Computed values

Formula  System  Method  Remark  ⁷¹Ga quadrupole coupling constant (C_Q) [MHz]  EFG asymmetry parameter η
amorphous InGaZnO4 cooled from the melt at 3 K/ps  Ga atom (with a share of the trapped electrons; neighbours O at 1.88, 1.88 and 1.97 Å; nearest metal Zn at 2.51 Å; 1.41 Å from the defect) at an O vacancy (charge 0; the missing O was bonded to 2 Ga and 1 Zn; nearest metals Ga at 1.4 Å, Zn at 1.4 Å, Ga at 2.1 Å, Zn at 3.5 Å and Zn at 3.6 Å)  LAK on r²SCAN geometries  such values missed their lab check; a learned potential made the glass  -24.1  0.80